Calculated properties

## W₃Mo (Cmmm, No. 65), (010) face, 6.7 Å slab
GGA-PBEsol results
average nearest-neighbour interatomic distance: 2.667 angstrom
slab thickness d between the centres of the outermost atoms: 4.321 angstrom
min. internuclear distance: 2.662 angstrom

## zincblende gallium monophosphide (F4̄3m, No. 216), (110) face, 3.9 Å slab
r2SCAN+rVV10 results
specific surface energy: 0.83 J/m²
expt.: surface energy 1.9 J/m² (zinc-blende, (110) face)

## BeZnSe₂ (I4̄2d, No. 122), Au_Zn defect, site fraction 1/8
RPBE results
calculated maximum gap around the Fermi energy: 1.981 eV
calculated HOMO-LUMO energy gap ΔE_HL: 0.000 eV

## CdSe (cadmium(II) selenide), (110) thin film, thickness of about 9 Å, with substitution of the outermost Se by S
HSE06@PBE results
calculated smallest direct gap: 2.194 eV

## WMo₃ (R3̄m, No. 166), (0001) face, 4.5 Å slab
EAM (force field) results
specific surface energy: 2.94 J/m²

## Fe₂PtNi (Pmmm, No. 47), (110) face, 4.2 Å slab
GGA-PBE results
calculated energy gap: 0.00 eV

## Zr₃TiO₈ (I4̄2m, No. 121)
r²SCAN results
mixing enthalpy with respect to P42/nmc ZrO₂ and P42/nmc TiO₂: -28.59 meV/atom

## Sn₃Si (I4̄2d, No. 122)
GGA-PBEsol results
E_f: 0.11 eV atom⁻¹